Calculated properties

With rev-vdW-DF2, we obtain for Pt(111) with adsorbed CHCCHCHCO an adsorbate net charge from Bader charge analysis of -0.13 e, a ΔΦ upon adsorption (1 adsorbate per 1.29 nm²) of -0.53 eV and a wavenumber of the stiffest harmonic adsorbate mode of 3052 cm^-1.
Calculations on the reaction Al* + 3 F* + 3 iPrOH(g) → Al vacancy + Al(OiPr)3(g) + 3 HF(g) at a top Al atom (originally bonded to 3 O and 3 F) on fluorinated α-phase Al2O3(0001) with 15.3 F per square nanometre (lateral cell area of 1.37 nm²) with ωB97M-V//r²SCAN+rVV10 (remark: r2SCAN+rVV10 missed its lab check on which materials etch) yield a total reaction energy per atom removed of 6.08 eV.
Calculations on diffusion of the pair of substitutional Mn and a vacancy on Al sites along the Σ5 (210)[001] symmetric tilt grain boundary in L12 Al3Sc with PBEsol (remark: not checked against measurements) yield a point-defect segregation energy from bulk Al3Sc (negative if exothermic) of -1.59 eV.
With r²SCAN+rVV10, we obtain for vacancy-compensated Y-doped Hf0.25Zr0.75O2 in the antipolar Pbca structure, 12.5% Y on cation sites, 3.12% V_O on O sites (unstressed, disorder represented by a single Zr21Hf7Y4O62 quasirandom cell) a pseudocubic short-axis length of 5.072 angstrom, an intermediate axis length of the pseudocubic unit cell of 5.135 angstrom and a longest pseudocubic lattice parameter of 5.265 angstrom.
With r²SCAN+rVV10, we obtain for the band of the bend of CH bonded to two C and Ru (mixed with the bend of CH bonded to two C and two Mo; the 6th highest in wavenumber of 6 such; 4 modes per cell) at the reacting site after the step RuCp2 → Ru(C5H5)* + C5H5* on adsorbate-free Mo(110) (lateral cell size 1.1 nm²) (remark: such values missed their lab check in r2SCAN+rVV10; the product may have lower forms) a harmonic vibrational frequency (intensity-weighted average) of 784 cm^-1 and a harmonic wavenumber with deuterium substituted for hydrogen of 592 cm^-1.
Calculations on a •N≡Ga3 dangling bond with an added F, near the interface of Si3N4 on polar-face GaN (interface 2 (Si3N4 on N-polar GaN(000-1)), 1.0 Å into the GaN) with HSE06 (remark: one site in one model; the site was built around H, so may be tight; a lower structure may be missing; the passivant doesn't stay bonded at the defect; the defect moves or rebonds away from this site; its depth differs with its charge; not checked against measurements) yield a binding energy of F (positive for bound) referenced to the F interstitial 4.9 Å deep in GaN, EF at midgap of GaN of 2.75 eV and a F binding energy, interstitial reference 4.9 Å into the GaN (positive = bound), n-type limit with EF at the GaN CBM of 2.75 eV.
With ωB97M-V/SMD//B3LYP-D4, we obtain for the first intermediate in the aqueous cleavage of the Si-N bond of Si(OH)3-NHSi(OH)3 (a cluster model of silicon nitride) by OH⁻ with N(CH3)4⁺ (3 further explicit waters, etchant at 1 mol/L, its parts already together, associative path; at this point: adduct) a Si-N WBO (bond to leaving group) of 0.71, an IAO charge on the central Si atom of 1.81 e and an IAO charge on the leaving N of -1.21 e.
Calculations on an O atom (in C5HF6O2; bonded to C) of reacted hexafluoroacetylacetone (enol) (split into C5HF6O2 (on Zn) and H (on O)) on hydroxylated wurtzite ZnO(10-10), with 3.0 terminal OH, 3.0 bridging OH and 3.0 H2O per nm² (coverage 0.75 per nm²) with r²SCAN ΔSCF on r²SCAN+rVV10 geometries (remark: its lab check passed, but had no case like this; other products may be lower) yield an O 1s BE (vs. E_vac of the adsorbate-free surface, one-point calibration to experiment) of 536.60 eV, an EB(O 1s) − EB(substrate O 1s) of 1.65 eV, an initial-state component of the O 1s binding energy shift with respect to the substrate line of 0.81 eV and a relaxation contribution to the O 1s chemical shift with respect to the substrate peak of 0.84 eV.
Calculations on MoO2Cl2 on an otherwise clean Ru(10-10) surface (non-dissociative adsorption, θ = 1.09 nm⁻²) with vdW-DF2 (remark: the same calculation in r2SCAN+rVV10 missed its lab check; at best metastable, as a reacted form is lower in r2SCAN+rVV10) yield an adsorption energy, negative when adsorption is favourable of -3.01 eV.
With r²SCAN+rVV10, we obtain for a loss peak (mostly the O-H stretch of hydrogen-bonded OH bonded to Si) in the infrared difference spectrum (after less before, reacting groups only, field normal to the surface, 20 cm-1 line width) of the step O-MoCl4* + BEt3 → O-MoEtCl3* + BEt2Cl (earlier: MoCl5 binds at O-H and loses Cl as HCl) on α-cristobalite SiO2(101) surface with 4.9 single silanol groups per nm² (lateral cell size 1.6 nm²) (remark: not checked against measurements; the product may have lower forms) an IR intensity loss per cell (equivalent single line of the same peak height) of 79 km/mol.
Calculations on O-site N with added H close to the a-Al2O3/a-InGa3Zn2O8 interface (0.2 Å into the a-InGa3Zn2O8 from interface 1) with TASK (remark: one site in one model; the glass itself may hold the carrier; the passivant doesn't stay bonded at the defect; includes a wider rearrangement of the stack; an unsure charge correction; the same calculation in HSE06 missed its lab check) yield a (+4/0) charge transition level above the VBM of amorphous InGa3Zn2O8 of 0.74 eV.
With RPBE ΔSCF on r²SCAN+rVV10 geometries, we obtain for a surface O atom (bonded to 3 Ir, and to Ga of the adsorbate; 0.1 Å above the adsorbate-free surface's top heavy atom) beside intact adsorbed GaCl3 on (2×2)-O_fcc/Ir(111) at θ_O = 0.25 (coverage = 0.98/nm2) (remark: its lab check passed, but had no case like this; at best metastable, as a reacted form is lower) an EB(O 1s) (EF = 0, calibrated to one experimental line) of 530.67 eV.
With HSE06, we obtain for a Tc dopant on a Ti site (Tc_Ti) in tetragonal strontium titanium oxide (spin state with total moment 1 μB for defect charge +2 and 2 μB for defect charge +1) (remark: depends on the cell's size; may include a distortion of the host itself; such energies were too low in their lab check) a vertical PL energy, conduction band electron captured by the defect at q = +2 of 0.97 eV, a vertical optical transition energy for electron ionization at q = +1 of 2.81 eV, a vertical emission energy for radiative hole capture at charge state +1 of 0.55 eV and a vertical excitation energy from the VBM to the defect level, initial charge state +2 of 2.39 eV.
With r²SCAN+rVV10, we obtain for the etch step HCl(g) → Cl (on 2 Ga) + H (on 1 O) (HCl splitting its H-Cl bond, starting over Ga and O) on β-Ga2O3(010) (clean surface) (periodic slab with a lateral area of 1.37 nm²) (remark: the surface is metastable, as it has a lower form; charges from the smooth valence density) a summed Bader partial charge of the atoms supplied by the gas (after reaction, before product desorption) of 0.13 e.
Calculations on the O atom (of those within 4 Å) whose 1s level changes most at an O vacancy (charge +2) in amorphous oxide with a metal composition of In:Ga:Zn = 2:3:1 with r²SCAN with a full core hole (remark: such values missed their lab check; a learned potential made the glass; some sites include a lasting rearrangement of the glass) yield a change in centroid energy of an atom's O K-edge absorption on introducing the defect, averaged over the 7 sites with a first coordination shell of 1 In and 2 Ga of -0.06 eV and an O K-edge NEXAFS centroid shift from the defect-free reference at the same atom, averaged over 4 sites with 1 In, 2 Ga and 1 Zn nearest neighbors of -0.22 eV.
Calculations on a Zn atom (neighbours O at 1.90, 2.00, 2.01 and 2.08 Å; nearest metal Ga at 2.79 Å; 2.09 Å from the defect) at an O vacancy (charge +2; the missing O was bonded to 1 In and 2 Zn; nearest metals Zn at 2.0 Å, In at 2.0 Å, Zn at 2.1 Å, Ga at 3.5 Å and In at 3.7 Å) in amorphous oxide with a metal composition of In:Ga:Zn = 1:2:1 with r²SCAN ΔSCF (remark: not checked against measurements; a learned potential made the glass; includes a lasting rearrangement of the glass; without the cell's charged background, about 0.2 eV higher per unit of positive charge) yield a Zn 2p chemical shift in binding energy, referenced to the average of all Zn sites in the defect-free film of 0.90 eV.
With r²SCAN+rVV10, we obtain for the etch step (*GeH)(*Si)2Si(OH) + HBr(g) → (*GeH)(*Si)2SiBr + H2O(g) (HBr replacing OH) on slab of Si0.5Ge0.5(100) with OH and H bonded to the Si and Ge atoms of each dimer, respectively, on alternating sides of the row (reactant geometry at Si: r(Si–O) = 1.66, r(Si–Si) = 2.35 and 2.36, r(Si–Ge) = 2.47 Å, scissile bond 1.66 Å, A_cell = 1.22 nm²) (remark: its k-points omit Γ, so the gap may be too wide; one random arrangement of the alloy) a computed Eg of the thin slab before reaction, surface states included of 1.49 eV, a computed energy gap Eg of the thin slab with its surface states at the transition state of 1.44 eV and a computed gap between the highest occupied and lowest unoccupied levels of the thin slab, surface states included, after the step and loss of any gaseous product of 1.51 eV.
With HSE06-D3(BJ)//r²SCAN+rVV10, we obtain for the etch step (*Sb)2(*SbBr)GaBr → the surface without it + GaBr(g) (GaBr leaving; once the site has reacted with 1 Br2) on bare GaSb(110) (1.58 nm² cell) (remark: not checked against measurements; it's only for a move to another site) an E_rxn to the adsorbed product state of 1.11 eV.
With transition-state theory on rev-vdW-DF2 with r²SCAN+rVV10's prefactor, we obtain for a single Ga adatom on a WSe2 monolayer (remark: the same calculation in r2SCAN+rVV10 missed its lab check on barriers) a single-path hopping rate in the most favourable direction at 25 °C of 1.1e+10 s⁻¹ and a single-path hopping rate in the most favourable direction at 100 °C of 2.9e+10 s⁻¹.
Calculations on an Al dopant on a Si site next to a B dopant on a Si site (Al_Si–B_Si) in sinoite (disilicon dinitride oxide) (charge -1, spin 1/2, about C1 symmetry, nucleus: Si with 1 O at 1.62 Å and 3 N at 1.70 to 1.77 Å, 1.77 Å from the atom with the most spin) with HSE06 yield a ∫(ρ↑ − ρ↓) dV over the atom's Voronoi cell of 0.004 electrons, a net s-electron spin within the atom's projector augmented-wave sphere of -0.004 electrons, a p-projected spin magnetization within the atom's PAW sphere of -0.008 electrons and a d-projected spin magnetization within the atom's PAW sphere of 0.006 electrons.
Calculations on Os diffusing by the vacancy mechanism in tetragonal moly disilicide (space group I4/mmm, No. 139) (at a Mo lattice site with a paired Mo vacancy, rich limits bounded by the pure elements or by spontaneously forming vacancies, no competing compounds included) with optB86b-vdW on r²SCAN geometries (remark: the same calculation in r2SCAN missed its lab check; may not be converged with the cell's size; an upper bound; diffusion in real samples may be far faster) yield an Ea for diffusion, equilibrium cv, Mo-rich of 9.34 eV and an Ea for diffusion, equilibrium cv, Si-rich of 7.96 eV.
Calculations on individual Nb atom on a free-standing 1H-MoSe2 membrane with a hole of one Mo atom and the six Se atoms bonded to it (relaxed adsorbed position, 74 atoms per periodic cell of the sheet) with r²SCAN+rVV10 yield an ε_HOMO relative to E_vac on the atom's side of -5.36 eV and a lowest unoccupied level relative to vacuum on the atom side of -5.25 eV.
With harmonic transition-state theory on rev-vdW-DF2, we obtain for the reaction HCl* → Cl* + H* on Ni-terminated δ-Ni2Si(100) (axes b < a < c) precovered with 3.8 SiCl per nm² (simulation cell of 1.05 nm² in the surface plane) (remark: this method missed its lab check on clean surfaces' barriers) a log10 of the forward rate constant in s⁻¹ at 200 °C of 12.1, a log10 of the forward rate constant in s⁻¹ at 300 °C of 12.1, a log10 of the forward rate constant in s⁻¹ at 400 °C of 12.1 and a log10 of the site-normalized backward rate constant in s⁻¹ at unit coverages, 300 °C of 6.2.
Calculations on substitutional Ti on the Hf site in amorphous Hf41Si11N48 (site-averaged) with PBEsol on r²SCAN geometries (remark: not checked against measurements; a learned potential made the glass; sites were chosen for an easy hop of the host's atom) yield a binding energy to a neighboring Hf vacancy (positive = attractive) of -0.26 eV, a migration energy for exchange with a neighbouring Hf vacancy of 1.15 eV and an activation energy of the vacancy hop relative to that of Hf itself (difference in barriers minus vacancy binding) of -0.36 eV.
With r²SCAN+rVV10, we obtain for the band of the skeletal bend at C bonded to three C and Ru (2 modes per cell) at the reacting site after the step O-H* + Ru(EtCp)(dmpd) → O-Ru(EtCp)* + Hdmpd (dmpd = 2,4-dimethylpentadienyl) on hydroxylated m-HfO2(-111) with 2.3 terminal and 2.3 bridging OH groups per nm² (lateral cell size 1.3 nm²) (remark: the product may have lower forms) a participation of the named motion in the band of 26 %.
Calculations on NiCp2 adsorbed on bare RuAl(110) (non-dissociative adsorption, θ = 1.00 nm⁻²) with r²SCAN+rVV10 (remark: partly dissociated, with a bond stretched by over 18%) yield a Q_Bader(adsorbate), net of -1.60 e.
Calculations on the gas-phase abstraction NbH3Cp2 + CH3 → NbH2Cp2 + CH4 with transition-state theory with Eckart tunneling on PBE0-D3(BJ)//ωB97X-D3(BJ) (remark: not checked against measurements) yield a log10(k∞/cm³ molecule⁻¹ s⁻¹) at 100 °C of -12.7, a log10(k∞/cm³ molecule⁻¹ s⁻¹) at 200 °C of -12.6, a log10(k∞/cm³ molecule⁻¹ s⁻¹) at 300 °C of -12.6 and a log10(k∞/cm³ molecule⁻¹ s⁻¹) at 400 °C of -12.5.
With r2SCAN, we obtain for an In atom (neighbours O at 2.08, 2.11, 2.11 and 2.24 Å; nearest metal Ga at 2.66 Å; 3.11 Å from the defect) at an O vacancy holding one H (charge 0; as H on metal; the missing O was bonded to 3 In; nearest metals In at 1.9 Å, In at 2.3 Å, In at 2.8 Å, In at 3.1 Å and Ga at 3.1 Å) in amorphous oxide with a metal composition of In:Ga:Zn = 4:1:1 (remark: a learned potential made the glass; the structure isn't a minimum in HSE06; this form is never the stable one in HSE06) a s-channel spin population in the atom's projector augmented-wave sphere of 0.066 electrons, a p-projected spin density integrated over the atomic PAW sphere of 0.049 electrons and a d spin density integrated over the atom's PAW sphere of 0.013 electrons.
Calculations on an In atom (bonded to 5 O; 2.84 Å from the defect) at interstitial H (charge +1; as a hydroxyl; nearest metals Zn at 2.4 Å, Zn at 2.4 Å, Zn at 2.7 Å, In at 2.8 Å and Ga at 2.9 Å) in low-density amorphous InGaZnO4 (5.24 g/cm³) with r2SCAN (remark: such values missed their lab check, which had only other elements; a learned potential made the glass; includes a lasting rearrangement of the glass) yield a ¹¹⁵In C_Q of 140 MHz and an asymmetry parameter of the nuclear quadrupole interaction of 0.74.
With DD-RSH-CAM, we obtain for a Bi dopant on a Mg site (Bi_Mg) in rutile magnesium difluoride (space group P42/mnm, No. 136) (remark: spin-orbit coupling matters here, and is left out; a charge may not be stable; the host's gap may be too wide) a (−/2−) level relative to the valence band maximum of 12.16 eV, a (−/2−) level's depth below the conduction band minimum of 2.06 eV, a (2−/3−) level relative to the valence band maximum of 12.37 eV and a (2−/3−) level's depth below the conduction band minimum of 1.84 eV.
Calculations on the reaction Zr(N(CH3)2)3(Cp)* → Zr(N(CH3)2)2(Cp)* + N(CH3)2* on Si-terminated ZrSi2(021) (axes c < a < b) with harmonic transition-state theory on RPBE//rev-vdW-DF2 yield a log10 of the site-normalized backward rate constant in s⁻¹ at unit coverages, 300 °C of 2.3 and a base-10 logarithm of the reactive sticking coefficient at 300 °C of -17.7.
With HSE06, we obtain for Se on As's site next to a vacancy of Ga in zinc-blende GaAs (space group F-43m) (in its lowest form at each charge) a lowest principal elastic dipole moment at charge -1 and EF = Ev (positive sign: defect expands the lattice) of -8.9 eV, a second-largest principal value of the elastic dipole tensor Pij at q = -1 with the Fermi level at the valence band edge (positive sign for expansion) of -3.7 eV and a P1 in the -1 charge state for EF = Ev (elastic dipole principal values ordered P1 ≥ P2 ≥ P3, positive for dilatation of the crystal) of -2.4 eV.